{"formula": "amorphous InGaZnO4 of low density (5.53 g/cm³)", "case": "Ga atom (neighbours O at 1.80, 1.83, 1.86 and 1.87 Å; nearest metal Zn at 2.92 Å; 2.41 Å from the defect) at interstitial H (charge +1; as a hydroxyl; nearest metals Ga at 2.4 Å, In at 2.7 Å, Ga at 2.8 Å, Zn at 2.9 Å and Ga at 2.9 Å)", "xc": "r2SCAN", "remark": "not checked against measurements; a learned potential made the glass; without the cell's charged background, about 0.2 eV higher per unit of positive charge; with the core hole its sign may differ", "Ga 1s BE shift (initial state only) vs. mean Ga BE of the defect-free film [eV]": 0.25, "initial-state Ga 1s core-level shift (CLS) from the same atom's binding energy in the pristine structure [eV]": 0.39}
{"formula": "non-crystalline In–Ga–Zn oxide with [In]:[Ga]:[Zn] = 3:1:1", "case": "O atom (bonded to 2 In, 1 Ga and 1 Zn; 2.64 Å from the defect) at an O vacancy holding two H (charge +2; as one H on metal and a hydroxyl; the missing O was bonded to 3 In and 1 Ga; nearest metals Ga at 1.7 Å, In at 2.3 Å, In at 2.6 Å, In at 2.9 Å and In at 3.3 Å)", "xc": "r2SCAN", "remark": "such values missed their lab check; a learned potential made the glass", "nuclear quadrupole coupling constant C_Q of ¹⁷O [MHz]": 1.26, "asymmetry η_Q of the quadrupole coupling tensor": 0.82}
{"formula": "clean (110) surface of tungsten", "case": "reaction [C4H7O]* + Ru(tmm)(CO)3 → [C4H7O]Ru(tmm)(CO)2* + CO (Ru(tmm)(CO)3 = tricarbonyl(trimethylenemethane)ruthenium) at a full inhibitor layer of butanal (bound by butanal → C4H7O* + ½ H2; 4.0 per nm²), less one molecule per cell,, 1.48 nm² supercell", "xc": "r2SCAN+rVV10", "remark": "not checked against measurements; from a constrained structure, not a true saddle", "transition-state level, with the zero of energy at the separated reactants [eV]": -0.21, "reaction barrier from the adsorbed state [eV]": 0.71}
{"formula": "Al(CH3)3* + TiI4* → Al(CH3)3I* + TiI3* on Al3Ti(110) (Al termination)", "xc": "harmonic transition-state theory on r2SCAN+rVV10//rev-vdW-DF2", "remark": "the same calculation in rev-vdW-DF2 missed its lab check on barriers; close to its periodic image, so may depend on the cell's size; the path may rise further; a much lower path may exist; only an estimate, as no saddle converged", "log10 of the site-normalized backward rate constant in s⁻¹ at unit coverages, 300 °C": -1.3}
{"formula": "reaction Al(CH3)3* → Al(CH3)2* + CH3* on Al/Ni-terminated NiAl(110) precovered with 3.2 CH2CHCH2 per nm²", "case": "surface cell area 0.94 nm²", "xc": "optB88-vdW//rev-vdW-DF2", "remark": "the same calculation in rev-vdW-DF2 missed its lab check on clean surfaces' barriers; the saddle has no imaginary mode on a rigid slab", "activation energy (E_a) relative to the adsorbed reactant state [eV]": 0.37, "E_TS − E(gas-phase reactant) [eV]": -0.31}
{"formula": "reaction RhO(EtCp)* → RhO* + (EtCp)* on Rh(111)", "xc": "rev-vdW-DF2", "remark": "this method puts whole depositions too far uphill", "Δ_rE for separately adsorbed species [eV]": 0.19}
{"formula": "clean (0001) surface of ruthenium", "case": "bis(ethylcyclopentadienyl)ruthenium adsorbed on a full inhibitor layer of hexafluoroacetylacetone (enol) (bound by Hhfac → C5HO2F6* + ½ H2; 2.5 per nm²), less one molecule per cell,, 1.57 nm² supercell", "xc": "transition-state theory on r2SCAN+rVV10", "remark": "not checked against measurements; with estimated vibrations", "Arrhenius activation energy E_a,des for desorption of the intact molecule, T = 250 °C [eV]": 1.62, "log10 of the pre-exponential factor for molecular desorption in s⁻¹ at 250 °C": 18.5, "lg(k_des/s⁻¹), molecular desorption, T = 150 °C": -0.9, "lg(k_des/s⁻¹), molecular desorption, T = 250 °C": 2.9, "lg(k_des/s⁻¹), molecular desorption, T = 350 °C": 5.4}
{"formula": "Pca2₁ Hf0.5Zr0.5O2 with 6.25% Ge on the cation sites", "case": "(111) film, -2% biaxial strain, Hf15Zr15Ge2O64 SQS cell, homogeneous polarization switching via the tetragonal phase", "xc": "HSE06 on r2SCAN+rVV10 geometries", "remark": "the tetragonal structure is distorted", "theoretical band gap (at the transition state) [eV]": 5.78}
{"formula": "clean (110) surface of molybdenum", "case": "reaction RuCpEt(CO)2 → C9H9O2Ru* + H* (by C-H scission; RuCpEt(CO)2 = dicarbonyl(cyclopentadienyl)(ethyl)ruthenium), 1.12 nm² supercell", "xc": "RPBE//r2SCAN+rVV10", "remark": "r2SCAN+rVV10 missed its lab check on barriers", "reaction barrier from the adsorbed state [eV]": 0.39, "transition-state level, with the zero of energy at the separated reactants [eV]": -0.94}
{"formula": "SiCl3CH2CHCH2(ads) → SiCl2CH2CHCH2(ads) + Cl(ads) on Ni-terminated δ-Ni2Si(100) (axes b < a < c)", "xc": "rev-vdW-DF2", "TS Si···Cl distance (bond cleavage) [Å]": 2.14, "rigid-slab imaginary frequency at the first-order saddle point, given as a positive number [cm⁻¹]": 86, "net QTAIM charge on the adsorbate in the transition state [e]": -0.23, "change in forward activation energy on including zero-point energy [eV]": -0.02}
{"formula": "hydroxylated m-ZrO2(-111) with 4.5 bridging OH/nm²", "case": "H2 adsorbed on a full inhibitor layer of butanal (bound by butanal + H* → C4H9O*; 3.0 per nm²), 1.33 nm² slab cell, gas phase at 10 Pa", "xc": "transition-state theory on HSE06-D3(BJ)//r2SCAN+rVV10", "remark": "r2SCAN+rVV10 missed its lab check on layers' densities and losses; the reference surface relaxed to a lower form", "log10(equilibrium coverage) of the molecularly adsorbed species at 250 °C, as a fraction of sites and with reactions neglected": -7.9}
{"formula": "antipolar orthorhombic (Pbca) HfO2 with Y on 12.5% of the cation sites and Ta on 12.5% of the cation sites", "case": "stress-free, one quasi-random Hf24Y4Ta4O64 cell", "xc": "r2SCAN+rVV10", "mean Bader charge on Y atoms [e]": 2.24, "mean Bader charge on Hf atoms [e]": 2.73, "mean Bader charge on Ta atoms [e]": 3.04, "mean Bader charge on O atoms [e]": -1.35}
{"formula": "adsorbed GeH4 on clean CoSi2(111) with a Si–Co–Si triple layer as the outermost layer", "case": "coverage 0.91 per nm², reacted: split into GeH2 (on Co and Si) and 2 × H (on Si), 2 Ge-H bonds opened", "xc": "rev-vdW-DF2", "remark": "not checked against measurements; other products may be lower", "reactive chemisorption energy, gas-phase reference (negative = exothermic) [eV]": -1.64}
{"formula": "amorphous Al2O3 with 7.2 OH per 100 Å² of surface", "case": "reaction O-H* + Ru(EtCp)2 → O-Ru(EtCp)* + EtCpH (Ru(EtCp)2 = bis(ethylcyclopentadienyl)ruthenium) at a full inhibitor layer of acetylacetone (enol) (bound by Hacac + OH* → C5H7O2* + H2O; 3.6 per nm²), 1.11 nm² supercell", "xc": "r2SCAN+rVV10", "remark": "not checked against measurements; from a constrained structure, not a true saddle; one patch of a glass that a learned potential made; the slab has a lower form", "transition-state level, with the zero of energy at the separated reactants [eV]": 3.98, "inhibitor-induced shift in transition-state energy (inhibited minus uninhibited surface, each at its best site) [eV]": 3.11}
{"formula": "boron carbide", "sg": "Cm", "case": "Mo_i defect", "xc": "r2SCAN", "nearest-neighbour distance d_NN of Mo (neighbour: B), charge +2 [Å]": 1.94, "nearest-neighbour distance d_NN of Mo (neighbour: B), charge +1 [Å]": 1.94, "nearest-neighbour distance d_NN of Mo (neighbour: B), charge 0 [Å]": 1.95, "nearest-neighbour distance d_NN of Mo (neighbour: B), charge -1 [Å]": 1.97, "nearest-neighbour distance d_NN of Mo (neighbour: B), charge -2 [Å]": 1.97}
{"formula": "α-cristobalite SiO2(101) with 4.9 single silanols per nm²", "case": "O atom (in Cl3H2HfO3Sn; bonded to H and Sn; accepting an H bond from O) of the adsorbed product of the step Sn-O-H* + HfCl4 → Sn-O-HfCl3* + HCl (earlier: SnCl4 binds at O-H and loses Cl as HCl, then H2O replaces the grafted group's Cl with OH, releasing HCl (three times)), coverage 0.61 per nm²", "xc": "r2SCAN ΔSCF on r2SCAN+rVV10 geometries", "remark": "its lab check passed, but had no case like this; the product may have lower forms", "BE(O 1s) relative to E_vac of the surface prior to adsorption (single-line experimental calibration) [eV]": 538.66, "O 1s chemical shift referenced to the substrate's own O 1s line [eV]": 0.69, "initial-state contribution to the O 1s core-level shift relative to the substrate peak [eV]": 0.84, "O 1s final-state shift vs. the substrate line [eV]": -0.15}
{"formula": "gas-phase electron-impact dissociative ionization NiI + e⁻ → Ni⁺ + I + 2e⁻", "xc": "B2GP-PLYP-D3(BJ)//ωB97X-D3(BJ)", "remark": "not checked against measurements; includes a large, rough spin-orbit shift", "thermodynamic threshold energy at 0 K [eV]": 10.56}
{"formula": "CrB-type NbB", "sg": "Cmcm", "case": "axes c < a < b", "xc": "PBEsol + Boltzmann transport with electron-phonon scattering", "remark": "the same calculation in r2SCAN missed its lab check", "ρ_ph along the a axis at 295 K [μΩ-cm]": 11.4, "phonon-limited electrical resistivity along b at 295 K [μΩ-cm]": 8.03, "ρ_ph along the c axis at 295 K [μΩ-cm]": 7.52, "phonon-limited ρ (295 K, from direction-averaged σ) [μΩ-cm]": 8.69, "electron mean free path at 295 K, ρλ/ρ_ph [nm]": 16.1}
{"formula": "pristine copper (111) substrate", "case": "Ru atom (in C5H5Ru; bonded to 5 C, and to 4 Cu of the surface) of the adsorbed product of the step RuCp2 → Ru(C5H5)* + C5H5*, areal coverage of 1.14 per square nanometer", "xc": "r2SCAN+rVV10", "remark": "the product may have lower forms", "distance from Ru to its nearest bonded C neighbour [Å]": 2.16, "maximum bond distance r_max(Ru–C) [Å]": 2.17, "shortest adsorbate–surface Ru–Cu distance [Å]": 2.35, "maximum bond length r_max(Ru–Cu_surf) [Å]": 3.05, "z − z(top heavy atom of the adsorbate-free surface) [Å]": 1.9}
{"formula": "P–Re pair (neutral atoms, isolated)", "case": "stationary Re atom bombarded by P at the stated lab energy, classical treatment, repulsive wall only, lowest state found", "xc": "scalar-relativistic r2SCAN", "remark": "not checked against measurements", "nuclear stopping power per unit atomic number density at 117 eV [eV Å²]": 113, "nuclear stopping power per unit atomic number density at 350 eV [eV Å²]": 212, "nuclear stopping power per unit atomic number density at 1166 eV [eV Å²]": 372, "nuclear stopping power per unit atomic number density at 3499 eV [eV Å²]": 571}
{"formula": "Nb3Si (niobium silicide)", "sg": "I-4", "case": "structure optimized with r2SCAN", "xc": "PBEsol", "ρλ along the a axis at constant λ [×10⁻¹⁶ Ω m²]": 29.8, "resistivity–mean free path product for transport along c, constant-λ approximation [×10⁻¹⁶ Ω m²]": 37.6, "ρ·λ (constant-MFP model, with ρ taken as 3/Tr σ) [×10⁻¹⁶ Ω m²]": 32.0}
{"formula": "pristine Si(001)(2×1)", "case": "band of the umbrella of SiH3 bonded to Si (one mode per cell) at the reacting site after the step SiH4(g) → SiH3* + H* (at the two atoms of one dimer (bare Si and bare Si)), cell area 2.4 nm²", "xc": "PBEsol", "remark": "the product may have lower forms", "harmonic normal-mode frequency [cm⁻¹]": 810}
{"formula": "non-crystalline In–Ga–Zn oxide with [In]:[Ga]:[Zn] = 1:4:1", "case": "O atom (bonded to 2 In and 2 Ga; 2.77 Å from the defect) at interstitial H (charge -1; as H on metal; nearest metals Ga at 1.6 Å, Ga at 2.2 Å, Ga at 3.2 Å, Ga at 3.3 Å and In at 3.4 Å)", "xc": "r2SCAN", "remark": "not checked against measurements; a learned potential made the glass; usually not the lowest form at this charge; includes a lasting rearrangement of the glass; without the cell's charged background, about 0.2 eV higher per unit of positive charge; with the core hole its sign may differ", "O 1s BE shift (initial state only) vs. mean O BE of the defect-free film [eV]": -0.11, "initial-state O 1s core-level shift (CLS) from the same atom's binding energy in the pristine structure [eV]": -0.03}
{"formula": "a-InGaO (In:Ga = 1:5)", "case": "O atom (of a hydroxyl; neighbours Ga at 2.07 Å (which has 5 O), In at 2.24 Å (6 O), In at 2.26 Å (6 O); H at 0.978 Å; 0.98 Å from the defect) at interstitial H (charge +1; as a hydroxyl; nearest metals In at 2.4 Å, Ga at 2.5 Å, In at 2.6 Å, Ga at 3.0 Å and Ga at 3.4 Å)", "xc": "r2SCAN", "remark": "not checked against measurements; a learned potential made the glass; without the cell's charged background, about 0.2 eV higher per unit of positive charge; with the core hole its sign may differ", "O 1s BE shift (initial state only) vs. mean O BE of the defect-free film [eV]": 0.75, "initial-state O 1s core-level shift (CLS) from the same atom's binding energy in the pristine structure [eV]": 1.18}
{"formula": "gallium nitride", "case": "Hg_Ga defect", "xc": "HSE06", "remark": "a charge may not be stable; not checked against measurements", "emission bandwidth at room temperature for electron capture by a center of charge 0 [eV]": 0.39}
{"formula": "non-crystalline In–Ga–Zn oxide with [In]:[Ga]:[Zn] = 4:1:1", "case": "In atom (bonded to 6 O; 3.40 Å from the defect) at an O vacancy holding one H (charge -1; as H on metal; the missing O was bonded to 1 In and 2 Ga; nearest metals Zn at 1.7 Å, In at 1.8 Å, In at 2.3 Å, In at 2.4 Å and Ga at 3.5 Å)", "xc": "r2SCAN", "remark": "not checked against measurements; a learned potential made the glass; metals trap two of the electrons, and in HSE06 such forms are almost never as stable as charge +1; without the cell's charged background, about 0.2 eV higher per unit of positive charge; with the core hole its sign may differ", "In 1s BE shift (initial state only) vs. mean In BE of the defect-free film [eV]": -0.12, "initial-state In 1s core-level shift (CLS) from the same atom's binding energy in the pristine structure [eV]": -0.05}
{"formula": "gas-phase dipolar dissociation As(CF3)2 + e⁻ → As(CF3)⁺ (rearranged) + CF3⁻ + e⁻", "xc": "PBE0-D3(BJ)//ωB97X-D3(BJ)", "remark": "not checked against measurements", "thermodynamic threshold energy at 0 K [eV]": 9.51}
{"formula": "P substitutional at the Se site of freestanding single-layer 1T-ZrSe2", "xc": "rev-vdW-DF2", "remark": "depends on the cell's size; not checked against measurements", "formation energy when neutral (from black P and solid Se) [eV]": 1.76}
{"formula": "amorphous Si3N4 with 4.3 NH2 and 4.3 NH per 100 Å² of surface", "case": "reaction RuCpEt(CO)2 → Ru(C5H5)Et(CO)* + CO (RuCpEt(CO)2 = dicarbonyl(cyclopentadienyl)(ethyl)ruthenium) at a full inhibitor layer of acetic acid (bound by AcOH + NH2* → C2H3O2* + NH3; 4.3 per nm²), 1.16 nm² slab cell, gas phase at 10 Pa", "xc": "transition-state theory on optB88-vdW//r2SCAN+rVV10", "remark": "not checked against measurements; a higher saddle may lie on the way; its edge-sharing tetrahedra may be unusually reactive; no saddle was found; one patch of a glass that a learned potential made; the products lie above the transition state; the slab has a lower form; with estimated vibrations", "log10(r_net / s⁻¹) per site at 150 °C, competing reactions neglected": -27.2, "log10(r_net / s⁻¹) per site at 250 °C, competing reactions neglected": -22.4, "log10(r_net / s⁻¹) per site at 350 °C, competing reactions neglected": -19.2}
{"formula": "SiClF3(a) → SiF3(a) + Cl(a) on NiSi(111)-Ni/Si", "xc": "rev-vdW-DF2", "remark": "this method missed its lab check", "activation energy (E_a) relative to the adsorbed reactant state [eV]": 0.49, "E_TS − E(gas-phase reactant) [eV]": 0.21}
{"formula": "H⁺ fragment ion production via e⁻ + GeH2Br → GeHBr + H⁺ + 2e⁻ in the gas phase", "xc": "r2SCAN-D4//ωB97X-D3(BJ)", "remark": "not checked against measurements", "thermodynamic threshold energy at 0 K [eV]": 15.65}
{"formula": "O vacancy near the interface of SiO2 on Si0.75Ge0.25(001) at the in-plane lattice constant of Si", "case": "2.0 Å into the amorphous SiO2 from interface 1, total charge 0, reaction: Si-Si + H2 → Si-H + H-Si", "xc": "r2SCAN + harmonic transition-state theory", "remark": "one path at one site in one model; may include a change elsewhere in the stack; only H's modes are counted; no tunnelling; not checked against measurements", "reverse H/D kinetic isotope effect at 125 °C": 2.7, "reverse H/D kinetic isotope effect at 400 °C": 1.9}